## MoO2Br2-reacted amorphous MoO3 (4.1 OH/nm², molybdenum native-oxide model), i.e. after O-H* + MoO2Br2 → O-MoO2Br* + HBr, reaction MoO2Br* + H2 → MoHO2* + HBr, 1.46 nm² supercell
r2SCAN+rVV10 results
remark: one patch of a glass that a learned potential made; the precursor's own reaction is doubtful
Bader charge of the reacting Mo atom at the transition state: 2.56 e
Bader charge of the reacting Br atom at the transition state: -0.28 e

## Si0.5Ge0.5(100)-(2×1), with one H on each dimer atom, reaction RuCp2 → Ru(C5H5)* + C5H5* (RuCp2 = bis(cyclopentadienyl)ruthenium), 1.22 nm² cell, gas at 10 Pa
transition-state theory on optB88-vdW//r2SCAN+rVV10 results
remark: r2SCAN+rVV10 missed its lab check on sticking probabilities; a lower path may exist; one random arrangement of the alloy; other bonds change too; the saddle covers only part of the step; with estimated vibrations
log10 k_fwd (k_fwd in s⁻¹, adsorbed reactant) at 250 °C: -14.1

## clean (100) surface of TiN, reaction [C6H9]* + RuO4 → [C6H9]O2RuO2* at a full inhibitor layer of 1-hexyne (bound by BuCCH → C6H9* + ½ H2; 5.6 per nm²), less one molecule per cell,, lateral cell area 1.78 nm², under 10 Pa of gas
transition-state theory on optB88-vdW//r2SCAN+rVV10 results
remark: not checked against measurements; an unconfirmed saddle; its electronic state is in doubt; other bonds change too; the adsorbed precursor is ionized, so this holds only at about one per cell; with estimated vibrations
log10 of the site-normalised net rate (s⁻¹) at 150 °C, parallel reactions not considered: 4.3
log10 of the site-normalised net rate (s⁻¹) at 250 °C, parallel reactions not considered: 4.3
log10 of the site-normalised net rate (s⁻¹) at 350 °C, parallel reactions not considered: 4.2

## a-TiO2 slab with 4.1 surface OH per nm², TiCl4 adsorbed on a full inhibitor layer of acetylacetone (enol) (bound by Hacac + OH* → C5H7O2* + H2O; 2.0 per nm²), less one molecule per cell,, 1.46 nm² supercell
transition-state theory on ωB97M-V//r2SCAN+rVV10 results
remark: not checked against measurements; a better pose may have been missed; one patch of a glass that a learned potential made; with estimated vibrations
Arrhenius activation energy of molecular desorption at 250 °C: 1.01 eV
base-10 logarithm of the rate constant for desorption of the intact molecule in s⁻¹ at 150 °C: 5.3
base-10 logarithm of the rate constant for desorption of the intact molecule in s⁻¹ at 250 °C: 7.6
base-10 logarithm of the rate constant for desorption of the intact molecule in s⁻¹ at 350 °C: 9.1

## clean ruthenium (0001) surface, reaction [C4H8S]H* + RuO4 → [C4H8S]ORuO2(OH)* at a full inhibitor layer of butanethiol (bound by BuSH → C4H9S* + ½ H2; 5.7 per nm²), lateral cell area 1.57 nm², under 10 Pa of gas
transition-state theory on optB88-vdW//r2SCAN+rVV10 results
remark: not checked against measurements; each molecule is taken to wait as the bound ion; the adsorbed precursor is ionized, so this holds only at about one per cell; with estimated vibrations
log10 k_fwd (k_fwd in s⁻¹, adsorbed reactant) at 250 °C: -1.1

## NH2-terminated α-cristobalite SiO2(101) (4.9 NH2/nm²), (cyclopentadienyl)tris(dimethylamido)hafnium adsorbed, 1.63 nm² supercell
transition-state theory on r2SCAN+rVV10 results
remark: not checked against measurements; the slab has a lower form; the surface is metastable, as it has a lower form
Arrhenius activation energy of molecular desorption at 250 °C: 0.79 eV
log₁₀ of the Arrhenius prefactor for desorption of the intact molecule, in s⁻¹, at 250 °C: 18.8
base-10 logarithm of the rate constant for desorption of the intact molecule in s⁻¹ at 150 °C: 9.4
base-10 logarithm of the rate constant for desorption of the intact molecule in s⁻¹ at 250 °C: 11.2
base-10 logarithm of the rate constant for desorption of the intact molecule in s⁻¹ at 350 °C: 12.4

## clean molybdenum (110) surface, Mo(CO)6 adsorbed on a full inhibitor layer of HCOOH (bound by HCOOH → CHO2* + ½ H2; 7.2 per nm²), less one molecule per cell,, 1.54 nm² supercell
transition-state theory on optB88-vdW//r2SCAN+rVV10 results
remark: not checked against measurements; with estimated vibrations
base-10 logarithm of the rate constant for desorption of the intact molecule in s⁻¹ at 150 °C: 8.5
base-10 logarithm of the rate constant for desorption of the intact molecule in s⁻¹ at 250 °C: 10.8
base-10 logarithm of the rate constant for desorption of the intact molecule in s⁻¹ at 350 °C: 12.4

## clean tungsten (110) surface, reaction MoOF4 → MoOF3* + F* at a full inhibitor layer of butanethiol (bound by BuSH → C4H9S* + ½ H2; 6.1 per nm²), 1.48 nm² supercell
r2SCAN+rVV10 results
remark: not checked against measurements
ΔE_rxn (separated reactants → adsorbed products): -2.60 eV

## (001)-oriented monoclinic HfO2 with an aminated surface of 3.8 NH2 bridges and 3.8 OH bridges per nm², reaction N-H* + MoO2Cl2 → N-MoO2Cl* + HCl, 1.06 nm² supercell
r2SCAN+rVV10 results
remark: the slab has a lower form
bond distance of the new Mo-N bond in the final state: 2.06 Å

## a-Al2O3 slab with 7.2 surface OH per nm², reaction Si3H8 → SiH(SiH3)2* + H* (with one of the surface's OH pulled off it and onto the Si in the product's settled form, so that the unit has no bond to the surface), 1.11 nm² supercell
r2SCAN+rVV10 results
remark: not checked against measurements; a product has no bond to the surface, and might desorb; one patch of a glass that a learned potential made; the slab has a lower form
energy of the adsorbed products relative to the separated reactants, with surface annealing: -0.22 eV

## clean cobalt (0001) surface, reaction Ru(cymene)(chd) → Ru(cymene)* + chd* (Ru(cymene)(chd) = (1,3-cyclohexadiene)(p-cymene)ruthenium), 1.47 nm² supercell
RPBE//r2SCAN+rVV10 results
remark: r2SCAN+rVV10 missed its lab check on barriers; a lower, reacted state exists
activation barrier relative to the adsorbed state: 1.06 eV

## (0001)-oriented 4H-SiC whose topmost Si atoms each carry one chemisorbed H, (cyclopentadienyl)tris(dimethylamido)hafnium adsorbed, 0.98 nm² supercell
transition-state theory on r2SCAN+rVV10 results
remark: not checked against measurements; on the hexagonally stacked one of this polytype's two terraces
base-10 logarithm of the rate constant for desorption of the intact molecule in s⁻¹ at 150 °C: 12.7

## bare Rh(111), MoCl5 adsorbed on a full inhibitor layer of butanethiol (bound by BuSH → C4H9S* + ½ H2; 7.0 per nm²), 0.99 nm² cell
transition-state theory on r2SCAN+rVV10 results
remark: not checked against measurements; r2SCAN+rVV10's magnetism here may be an artefact; the adsorbed precursor is ionized, so this holds only at about one per cell; with estimated vibrations
Arrhenius activation energy of molecular desorption at 400 °C: 0.99 eV
log₁₀ of the Arrhenius prefactor for desorption of the intact molecule, in s⁻¹, at 400 °C: 16.8
base-10 logarithm of the rate constant for desorption of the intact molecule in s⁻¹ at 250 °C: 7.3
base-10 logarithm of the rate constant for desorption of the intact molecule in s⁻¹ at 400 °C: 9.4
base-10 logarithm of the rate constant for desorption of the intact molecule in s⁻¹ at 550 °C: 10.8

## clean copper (111) surface, bis(N,N'-diisopropylacetamidinato)cobalt adsorbed, 1.48 nm² supercell
optB88-vdW//r2SCAN+rVV10 results
remark: not checked against measurements; a lower, reacted state exists; the adsorbed molecule has a nearly broken bond
adsorption energy for molecular (undissociated) adsorption, negative if favourable: -1.91 eV

## amorphous Ta2O5 with 4.7 OH per nm², carrying the product of O-H* + MoOF4 → O-MoOF3* + HF, reaction MoOF3* + H2 → MoHOF2* + HF, 1.27 nm² supercell
HSE06-D3(BJ)//r2SCAN+rVV10 results
remark: not checked against measurements; an unconfirmed saddle; one patch of a glass that a learned potential made; the precursor's own reaction is doubtful; the slab has a lower form
activation barrier relative to the adsorbed state: 1.30 eV
transition-state energy relative to the separated reactants: 1.22 eV

## a-InGaZnO4 slab with 6.9 surface OH per nm², reaction O-H* + MoOCl4 → O-MoOCl3* + HCl, 1.16 nm² supercell
optB88-vdW//r2SCAN+rVV10 results
remark: not checked against measurements; one patch of a glass that a learned potential made; other bonds change too; the slab has a lower form
reaction energy from the separated reactants to the separated products: -1.39 eV

## hydroxylated monoclinic ZrO2(-111), with 4.5 bridging OH per nm², carrying the product of Ru(C6H6)(chd) → Ru(C6H6)* + chd, H2 adsorbed, 1.33 nm² cell, gas at 10 Pa
transition-state theory on rev-vdW-DF2//r2SCAN+rVV10 results
remark: not checked against measurements
log10 of the equilibrium fractional coverage of the molecular (non-dissociated) precursor state at 250 °C, ignoring its reactions: -8.5

## wz-CoO(0001) with 5.7 bridging OH nm⁻², as a model of the native oxide on cobalt, reaction O-H* + Ru(EtCp)2 → O-Ru(EtCp)* + EtCpH (Ru(EtCp)2 = bis(ethylcyclopentadienyl)ruthenium) at a full inhibitor layer of 3-hexyne (bound by hexyne + H* → C6H11*; 2.8 per nm²), less one molecule per cell,, lateral cell area 1.40 nm², under 10 Pa of gas
transition-state theory on r2SCAN+rVV10 results
remark: not checked against measurements; with estimated vibrations
log10 of the site-normalised net rate (s⁻¹) at 150 °C, parallel reactions not considered: -23.1
log10 of the site-normalised net rate (s⁻¹) at 250 °C, parallel reactions not considered: -18.9
log10 of the site-normalised net rate (s⁻¹) at 350 °C, parallel reactions not considered: -16.0